DFT results

1. trigonal Ni2PdPt6 in P-31m: r²SCAN bulk modulus B0 238 GPa
2. hexagonal CoAs in P6_3/mmc: r²SCAN ρ 8.21 g/cm³, energy relative to competing phases 43 meV per atom, cohesive energy (E_coh) 3.96 eV per atom, density of states at the Fermi level 0.49 per eV per atom; vs expt.: CoAs (Pnma): density = 8.22 g/cm³ (300 K)
3. tetragonal TlCu3O4 in P4/mmm: r2SCAN+U+rVV10 highest magnetic moment on any atom 0.63 μ_B, saturation magnetization 0.00 T, energy advantage of parallel spin alignment over the best alternative arrangement -115 meV per magnetic atom
4. tetragonal Sr2MgSb2 in P4_2/mcm: r2SCAN+rVV10 bulk modulus B0 38 GPa
5. SiC in Pnma: r²SCAN formation enthalpy -0.27 eV per atom; vs expt.: SiC (cubic, F-43m): formation enthalpy = -66.9 kJ/mol (298 K)
6. cubic Y3BiO6 in Ia-3: GGA-PBEsol magnetic moment 0.00 Bohr magnetons per atom
7. MoTc2B in Cmcm, (021) surface: r²SCAN surface energy 3.35 J/m^2
8. monoclinic Cs2AuH2 in P2_1/m, (10-1) facet: r2SCAN+rVV10 surface energy 0.21 J/m^2